Simulation summary

Compound & Space group & Case & Theory & Remark & ΔH$_f$ [eV atom⁻¹] \\
\hline
Nb$_3$Mo$_2$CN$_4$ & Amm2 & - & RPBE & - & -0.7 \\
ordered InP$_{0.5}$Sb$_{0.5}$ & P$\bar{4}$m2 & - & RPBE & doubtful: it includes the strain energy of another functional's geometry & -0.1 \\
Zn$_2$Ga$_2$C$_3$ & R3m & - & PET-OMat-S (machine-learned potential) & - & 0.8 \\
La5Ni6Al9 & R-3m & - & DFT-PBE & - & -0.3 \\
MnFeNi$_6$ & P4/mmm & - & vdW-DF-C09 & doubtful: it includes the strain energy of another functional's geometry & -0.1 \\
Pb$_3$HfTi$_2$O$_9$ & P4mm & - & DFT-r2SCAN & doubtful: it includes the strain energy of another functional's geometry & -2.7 \\
monoclinic AlHf3NbSi3 & Pm & - & PW91 & doubtful: it includes the strain energy of another functional's geometry & -0.7 \\
Bi$_2$SbTe$_2$S & P$\bar{3}$m1 & - & DFT-r2SCAN & - & 0.0 \\
GeHfO$_4$ & P$\bar{4}$2$_1$m & - & MACE-MPA-0 (machine-learned potential) & - & -2.7 \\
TiNbO4 & Pmn21 & - & DFT-PBE & doubtful: it includes the strain energy of another functional's geometry & -2.8 \\
B$_4$AlP$_4$As & Imm2 & - & PBE+D3(BJ) & doubtful: it includes the strain energy of another functional's geometry & -0.3 \\
SnSi3C4 & Pmm2 & - & vdW-DF & doubtful: it includes the strain energy of another functional's geometry & 0.7 \\
PbHgTe2 & R-3m & - & WC & doubtful: it includes the strain energy of another functional's geometry & -0.2 \\
BaHfTi2O7 & Imma & - & DFT-PBEsol & - & -3.2 \\
Ca$_2$Si$_3$C & R32 & - & rSCAN & doubtful: it includes the strain energy of another functional's geometry & -0.1 \\
As2Se3 & - & sheet & DFT-r2SCAN & doubtful: it includes the strain energy of another functional's geometry & -0.1 \\
Sr$_3$Zr$_2$O$_7$ & I4/mmm & - & DFT-r2SCAN & doubtful: it includes the strain energy of another functional's geometry & -3.5 \\
Ba2SrTi3O9 & Cmm2 & - & MACE-MPA-0 (machine-learned potential) & - & -3.2 \\
Pd$_2$Ni$_2$GeSi$_3$ & Pm & - & DFT-PBEsol & - & -0.5 \\
HfNb2N3 & P2/m & - & PET-OMat-S (machine-learned potential) & - & -1.2 \\
AlB$_5$P$_6$ & Cm & - & DFT-PBE & - & -0.3 \\
Fe4CSi3 & R3 & - & MACE-MPA-0 (machine-learned potential) & - & -0.2 \\
Ti$_2$Ni$_2$GaP & R3m & - & PET-OMat-S+D3(BJ) (machine-learned potential) & - & -0.7 \\
WP & P6$_3$mc & - & DFT-PBEsol & - & 0.1 \\
TiPtZn$_2$ & Fm$\bar{3}$m & - & MACE-MPA-0 (machine-learned potential) & - & -0.5 \\
Tl3B2Ta2NbO12 & Amm2 & - & SevenNet-l3i5 (machine-learned potential) & - & -2.3 \\
La$_4$Mn$_3$Sb$_8$ & P$\bar{4}$m2 & - & DFT-PBE & - & -0.7 \\
Zn$_2$YNbO$_6$ & Cc & - & DFT-PBE & - & -2.3 \\
Ba$_2$LaSbO$_6$ & R$\bar{3}$ & - & DFT-r2SCAN & - & -2.9 \\
CrTaO$_4$ & Cmmm & - & DFT-PBE & - & -2.5 \\
CeCrAsS & P4/nmm & - & DFT-PBE & doubtful: it includes the strain energy of another functional's geometry & -1.0 \\
Lu$_3$InN$_4$ & C2/c & - & r2SCAN+rVV10 & doubtful: it includes the strain energy of another functional's geometry & -1.6 \\